Calculated properties

We ran DFT-HSE06 on NiHgCl₅ in C2/c and found that its calculated energy band gap is 1.30 eV.
When CaAg2SiTe4 in I222 is calculated with r2SCAN+rVV10, the calculated energy band gap is 0.00 eV.
We ran DFT-HSE06 on In₂SrSe₄ in Cccm and found that its calculated energy band gap is 2.64 eV.
When ZnRhTi₂ in P4/mmm is calculated with DFT-r2SCAN, the calculated energy band gap is 0.00 eV.
When CaAg3F12 in R-3c is calculated with DFT-r2SCAN, the calculated energy band gap is 0.00 eV.
When TiMnTlS₃ in Cmcm is calculated with DFT-r2SCAN, the calculated energy band gap is 0.00 eV.
When C36H16N4O2 in P-1 is calculated with r2SCAN+rVV10, the calculated energy band gap is 0.81 eV.
We ran GW (G₀W₀@r2SCAN) on cubic strontium dichloride and found that its calculated energy band gap is 8.11 eV. When SrCl2 (Fm-3m) is measured, the band gap is 7.5 eV.
We ran DFT-HSE06 on UBaTlS₄ in I4mm and found that its calculated energy band gap is 2.13 eV.
We ran DFT-HSE06 on Cd₂Ba₂Sb₃ in C2/m and found that its calculated energy band gap is 0.51 eV.
We ran DFT-HSE06 on TaMnAgS₄ in Imma and found that its calculated energy band gap is 0.00 eV.
When Ba₂SbAs in Cm is calculated with DFT-HSE06, the calculated energy band gap is 0.28 eV.
When Sr2Zn5Al in Cmcm is calculated with DFT-r2SCAN, the calculated energy band gap is 0.00 eV.
We ran DFT-HSE06 on TaURb₂S₆ in R3̄m and found that its calculated energy band gap is 0.79 eV.
When C6H10BF4N3O2 in P21 is calculated with DFT-HSE06, the calculated energy band gap is 5.97 eV.
We ran DFT-r2SCAN on Y₃CBi in Cmmm and found that its calculated energy band gap is 0.00 eV.
We ran DFT-HSE06 on NbTi₃O₈ in Cmc2₁ and found that its calculated energy band gap is 0.96 eV.
When Gd₂BaTe₄ in Pnma is calculated with r2SCAN+rVV10, the calculated energy band gap is 1.11 eV.
We ran DFT-HSE06 on CeUSbN2 in I4mm and found that its calculated energy band gap is 0.00 eV.
We ran DFT-r2SCAN on IrRhMgGe in F4̄3m and found that its calculated energy band gap is 0.00 eV.
We ran DFT-HSE06 on PdHo₂BaO₅ in P4/mbm (remark: 4f levels left out) and found that its calculated energy band gap is 3.84 eV.
We ran DFT-r2SCAN on Ba3Sr6Zn in P-3m1 and found that its calculated energy band gap is 0.00 eV.
When Sc4BBr2Cl3 in C2/m is calculated with DFT-r2SCAN, the calculated energy band gap is 0.00 eV.
When Ca₂SeI₂ in R3̄m is calculated with DFT-HSE06, the calculated energy band gap is 3.75 eV.